crystal  symmetry  system  theory  ρ_calc [g/cm³]  cohesive energy of the solid [eV atom⁻¹]  total density of states (TDOS) at E_F [per eV per atom]
W9B4P4  P-4m2  no spin  r2SCAN meta-GGA  14.11  6.75  0.37